{"formula": "amorphous InGaZnO4 of low density (5.24 g/cm³)", "case": "Ga atom (bonded to 4 O; 2.76 Å from the defect) at interstitial H (charge -1; as H on metal; nearest metals Ga at 1.5 Å, Ga at 2.8 Å, Zn at 3.0 Å, Ga at 3.1 Å and Zn at 3.7 Å)", "xc": "r2SCAN", "remark": "not checked against measurements; a learned potential made the glass; usually not the lowest form at this charge; without the cell's charged background, about 0.2 eV higher per unit of positive charge; with the core hole its sign may differ", "initial-state contribution to the Ga 1s binding energy shift from the average over Ga atoms in the defect-free film [eV]": -0.51, "change in the atom's initial-state Ga 1s binding energy on introducing the defect [eV]": -0.43}
{"formula": "amorphous SiO2 with 4.1 OH per nm², carrying the product of O-H* + Mo(PhEt)2 → O-Mo(PhEt)(PhEt·H)*", "case": "reaction Mo(PhEt)(PhEt·H)* + H2 → MoH(PhEt)* + PhEt·H2, 1.45 nm² cell, gas at 10 Pa", "xc": "transition-state theory on HSE06-D3(BJ)//r2SCAN+rVV10", "remark": "not checked against measurements; one patch of a glass that a learned potential made; the precursor's own reaction is doubtful; the slab has a lower form; with estimated vibrations", "E_a for desorption of the gaseous product (Arrhenius, 250 °C) [eV]": 1.15, "common logarithm of k_des in s⁻¹ for the volatile product at 250 °C": 7.3}
{"formula": "reaction Ru(cymene)(chd)* → Ru(cyclo[C(CH(CH3)2)CHCHC(CH2)CHCH])(chd)* + H* on Ru(0001) precovered with 0.6 cymene per nm²", "case": "1.59 nm² cell, chd: 1,3-cyclohexadiene, cymene: p-cymene", "xc": "RPBE//rev-vdW-DF2", "remark": "the reactant is unbound in this method, so this means little", "E_a from the adsorbed reactant [eV]": 0.57}
{"formula": "O-site vacancy in amorphous quaternary In–Ga–Zn–O, In:Ga:Zn = 1:2:1", "case": "171-atom sample no. 7, Fermi level at the conduction band minimum, against ½O2", "xc": "HISS", "remark": "a learned potential made the glass; not checked against measurements", "formation energy of the energetically most favourable site, charge +2 [eV]": 2.97, "formation energy of the energetically most favourable site, charge 0 [eV]": 2.60}
{"formula": "gaseous GeMe2F2", "xc": "PBE0-D3(BJ)", "permanent electric dipole moment [D]": 3.56, "orbital energy of the HOMO [eV]": -9.00, "calculated H-L gap [eV]": 8.52, "zero-point vibrational energy [kJ mol⁻¹]": 204.9, "standard-state entropy at 298 K [J/(mol K)]": 358, "strongest IR band position (harmonic) [cm⁻¹]": 694}
{"formula": "amorphous phase of In-Ga-Zn-O with 1:3:6 cation stoichiometry", "case": "O atom (bonded to 1 Ga and 2 Zn at 1.83 to 1.95 Å), defect-free, quenched sample 3", "xc": "LAK on r2SCAN geometries", "remark": "such values missed their lab check; a learned potential made the glass", "¹⁷O quadrupolar coupling constant C_Q [MHz]": 4.18}
{"formula": "amorphous phase of In-Ga-Zn-O with 4:1:1 cation stoichiometry", "case": "O atom (bonded to 3 In; 3.24 Å from the defect) at an O vacancy holding two H (charge 0; as two H on metals; the missing O was bonded to 4 In; nearest metals In at 2.2 Å, In at 2.2 Å, In at 2.2 Å, In at 2.3 Å and In at 3.7 Å)", "xc": "LAK on r2SCAN geometries", "remark": "such values missed their lab check; a learned potential made the glass; includes a lasting rearrangement of the glass", "¹⁷O quadrupolar coupling constant C_Q [MHz]": 5.50}
{"formula": "clean monoclinic ZrO2(-111) surface", "case": "O atom (in C5H7O2; bonded to C, and to Zr of the surface; one of 2 alike) of reacted acetylacetone (enol) (split into C5H7O2 (on Zr) and H (on O)), coverage 0.75 per nm²", "xc": "r2SCAN on r2SCAN+rVV10 geometries", "remark": "other products may be lower", "Bader charge on O in the ground state [e]": -1.25, "Bader charge of O with the core hole (hole charge included) [e]": -0.75, "ΔN_Bader of the adsorbate (core-hole state minus ground state, overestimates charge transfer)": 0.20, "initial-state ΔBE(O 1s) range across like atoms (max − min) [eV]": 0.11}
{"formula": "Ba3CrN3", "sg": "P6_3/m", "case": "r2SCAN structure", "xc": "LAK", "remark": "the structure isn't fully relaxed", "(ρ₀λ)_a, constant mean free path [×10⁻¹⁶ Ω m²]": 1960, "resistivity–mean free path product for transport along c, constant-λ approximation [×10⁻¹⁶ Ω m²]": 39.7, "resistivity scaling figure of merit ρλ (constant-λ approximation, from orientation-averaged σ) [×10⁻¹⁶ Ω m²]": 114}
{"formula": "pristine C54 TiSi2(001)", "case": "Al atom (in AlCl3; bonded to 3 Cl, and to 2 Si and 2 Ti of the surface) of reacted AlCl3 (inserted into a surface bond), coverage 0.64 per nm²", "xc": "r2SCAN on r2SCAN+rVV10 geometries", "remark": "the thin slab distorts; the surface is metastable, as it has a lower form; other products may be lower", "Bader charge on Al in the ground state [e]": 2.05, "Bader charge of Al with the core hole (hole charge included) [e]": 1.17, "ΔN_Bader of the adsorbate (core-hole state minus ground state, overestimates charge transfer)": 1.61}
{"formula": "SiHOC(CH3)(CHC(CH3)(O)) adsorbate on Ir(111)", "xc": "r2SCAN+rVV10//rev-vdW-DF2", "remark": "the same calculation in rev-vdW-DF2 missed its lab check", "E_f (vs. CH4(g), H2O(g), SiH4(g), H2(g)) [eV]": 1.96}
{"formula": "slab model of the orthorhombic Pca21 HfO2 (001) surface (free-standing, 6 cation layers)", "case": "polar axis c, with 1 H2O taken up on each face and 1 × (H⁺ taken off on the positive face and H⁺ added on the negative face) per 26 Å² cell", "xc": "one-shot HSE06 on r2SCAN+rVV10 orbitals and geometries", "remark": "not checked against measurements; sensitive to the arrangement of H; the k-mesh can miss a band edge", "ionisation energy of the positively polarised face [eV]": 7.77, "ionization energy (IE) at the face with negative polarization charge [eV]": 6.53, "EA of the positively polarized surface [eV]": 2.08, "electron affinity (negative polarization face) [eV]": 0.84, "calculated band gap E_g (counting any surface states) [eV]": 5.69}
{"formula": "SiMe3(OMe) adsorbed on bare NiAl(110)", "case": "coverage 1.08 per nm², intact", "xc": "vdW-DF2", "remark": "the same calculation in r2SCAN+rVV10 missed its lab check", "E_slab+ads − E_slab − E_ads,free [eV]": -0.47}
{"formula": "Mo", "sg": "Im-3m", "case": "in shear on (123) along [-1-11], other stresses relaxed", "xc": "RPBE", "true shear stress at a shear strain of 1.4% [GPa]": 1.75, "true shear stress at a shear strain of 3.5% [GPa]": 4.38, "true shear stress at a shear strain of 7% [GPa]": 8.36, "true shear stress at a shear strain of 10.5% [GPa]": 11.7, "true shear stress at a shear strain of 14% [GPa]": 13.9, "true shear stress at a shear strain of 17.5% [GPa]": 14.8}
{"formula": "otherwise H-terminated Si(111)", "case": "reaction SiH2Cl2(g) → SiH2Cl* + Cl* (dissociative adsorption) at two neighbouring top atoms (bare Si and bare Si), 1.15 nm² cell", "xc": "transition-state theory on r2SCAN+rVV10", "remark": "this method missed its lab check on barriers", "log10 of the rate constant in s⁻¹ from the adsorbed state at 800 °C": 11.2}
{"formula": "pre-reaction complex of the gas-phase ligand exchange AlH(CH3)2 + AlCl3 → AlH(CH3)Cl + Al(CH3)Cl2", "case": "singlet", "xc": "PBE0-D3(BJ)//ωB97X-D3(BJ)", "remark": "not checked against measurements", "H_rel (298 K, separated reactants as zero) [kJ mol⁻¹]": -155.1}
{"formula": "Rh", "sg": "Fm-3m", "case": "freestanding 1.14 nm thick membrane with (100) surface orientation, made, 6 atomic layers, with 6.9 F atoms/nm² adsorbed in an ordered layer on the top face, 300 K, current along [001]", "xc": "PBEsol on rescaled r2SCAN geometries", "remark": "not checked against measurements", "width-normalized ballistic conductance at ΔE_F = -0.2 eV [G₀/nm]": 22.5, "width-normalized ballistic conductance at ΔE_F = -0.1 eV [G₀/nm]": 21.8, "width-normalized ballistic conductance at ΔE_F = +0.1 eV [G₀/nm]": 20.6, "width-normalized ballistic conductance at ΔE_F = +0.2 eV [G₀/nm]": 20.7}
{"formula": "SrRu2P2", "sg": "I4/mmm", "case": "r2SCAN structure", "xc": "LAK + Boltzmann transport with a constant mean free path", "remark": "the same calculation in r2SCAN missed its lab check", "295 K ordinary Hall coeff. (low field, B along a, − for electrons, + for holes) [×10⁻¹⁰ m³/C]": 4.46, "weak-field ordinary Hall constant at 295 K for a c-axis field (positive if hole-like) [×10⁻¹⁰ m³/C]": -2.64, "ordinary Hall coefficient R_0 in the weak-field limit at 295 K, averaged over directions (negative for electron-like carriers) [×10⁻¹⁰ m³/C]": 2.09}
{"formula": "α-Al2O3", "sg": "R-3c", "case": "gallium interstitial migration, path: the lowest for long-range travel, charge +3", "xc": "r2SCAN", "remark": "a rival form or path lies close; not checked against measurements", "E_m(ΔV/V_0 = -1.5%, hydrostatic strain) [eV]": 2.999, "E_m(ΔV/V_0 = +1.5%, hydrostatic strain) [eV]": 2.678, "migration barrier E_m (ε_biaxial = -2%, (001) plane) [eV]": 2.690, "migration barrier E_m (ε_biaxial = +2%, (001) plane) [eV]": 2.902, "diffusion barrier for the most favourable orientation under uniaxial [100] loading, strain -1% [eV]": 2.786, "diffusion barrier for the most favourable orientation under uniaxial [100] loading, strain +1% [eV]": 2.832}
{"formula": "PH3 adsorbed on Si-terminated tetragonal MoSi2(112)", "xc": "optB88-vdW//rev-vdW-DF2", "remark": "the same calculation in rev-vdW-DF2 missed its lab check", "chemisorption or physisorption energy (negative if bound) [eV]": -0.60}
{"formula": "Li4La3Ge4", "sg": "Immm", "case": "r2SCAN structure, axes a < b < c", "xc": "LAK + Boltzmann transport with a constant relaxation time", "remark": "the same calculation in r2SCAN missed its lab check on Hall coefficients for a constant mean free path; so anisotropic that a polycrystal's value can lie far from the mean", "295 K ordinary Hall coeff. (low field, B along a, − for electrons, + for holes) [×10⁻¹⁰ m³/C]": -4.76, "ordinary R_H (B ∥ b, B → 0, 295 K) [×10⁻¹⁰ m³/C]": 7.17, "weak-field ordinary Hall constant at 295 K for a c-axis field (positive if hole-like) [×10⁻¹⁰ m³/C]": 16.7, "ordinary Hall coefficient R_0 in the weak-field limit at 295 K, averaged over directions (negative for electron-like carriers) [×10⁻¹⁰ m³/C]": 6.37}
{"formula": "GaN", "case": "vacancy–magnesium complex (VN–MgGa), charge +1, spin 1/2, about Cs symmetry, nucleus: N with 4 Ga at 1.90 to 1.97 Å, 1.9 Å from the atom with the most spin, mean of 2 alike", "xc": "r2SCAN on HSE06 geometries", "remark": "this charge is never the stable one", "¹⁴N nuclear quadrupole coupling constant [MHz]": 0.73, "site spin magnetisation (Voronoi-cell integration) [electrons]": 0.032}
{"formula": "step CoH* + H* → Co* + H2* on the Al/Co-terminated CoAl(110) surface", "xc": "harmonic transition-state theory on optB88-vdW//rev-vdW-DF2", "remark": "the same calculation in rev-vdW-DF2 missed its lab check on barriers; the program warned about an electronic state; probably too high; only an estimate, as no saddle converged", "log10 of the forward rate constant in s⁻¹ at 200 °C, per site at unit coverages": 5.5, "log10 of the forward rate constant in s⁻¹ at 300 °C, per site at unit coverages": 7.5, "log10 of the forward rate constant in s⁻¹ at 400 °C, per site at unit coverages": 8.8, "log10 of the reverse reaction rate per site in s⁻¹ at unit coverages and 300 °C": 12.7}
{"formula": "nitrogen-doped HfO2, monoclinic P21/c polymorph, 3.12% anion-site substitution, 1.56% of O sites vacant as compensation", "case": "clamped to the polar phase's (111) plane at -2% biaxial strain, in its own lowest orientation, Hf32O61N2 cell", "xc": "r2SCAN+rVV10", "remark": "the monoclinic phase is strongly distorted", "mean Bader charge on Hf atoms [e]": 2.71, "mean Bader charge on N atoms [e]": -1.75, "mean Bader charge on O atoms [e]": -1.36}